Calculated properties

Task: estimate the r2SCAN+rVV10 shifted to the HSE06 gap result for K3GeTe3 in C2/c.
Answer: calculated onset–gap separation (E_onset − E_gap) 0.09 eV, threshold energy for direct absorption of 10 per micrometer 2.33 eV, direct contribution to the absorption coefficient at 589 nm 2.2 per μm and limiting efficiency of a 0.5-micrometre-thick solar cell based on the direct absorption spectrum 20.7 %

Q: What does r2SCAN shifted to the HSE06 gap give for SrAg2PuF8 in Pmmm, #47?
A: The calculated onset–gap separation (E_onset − E_gap) is 0.03 eV, the threshold energy for direct absorption of 10 per micrometer is 3.72 eV, the direct contribution to the absorption coefficient at 589 nm is 0.00 per μm and the limiting efficiency of a 0.5-micrometre-thick solar cell based on the direct absorption spectrum is 12.8 %.

Q: What does r2SCAN+rVV10 shifted to the HSE06 gap give for CsCoZrSe3 in P21/m?
A: The calculated onset–gap separation (E_onset − E_gap) is 0.17 eV, the threshold energy for direct absorption of 10 per micrometer is 1.77 eV, the direct contribution to the absorption coefficient at 589 nm is 9.4 per μm and the limiting efficiency of a 0.5-micrometre-thick solar cell based on the direct absorption spectrum is 26.3 %.

Q: What does r2SCAN shifted to the HSE06 gap give for Ba3NpN4 in Pmn21, #31?
A: The calculated onset–gap separation (E_onset − E_gap) is 0.58 eV, the threshold energy for direct absorption of 10 per micrometer is 2.75 eV, the direct contribution to the absorption coefficient at 589 nm is 0.38 per μm and the limiting efficiency of a 0.5-micrometre-thick solar cell based on the direct absorption spectrum is 14.0 %.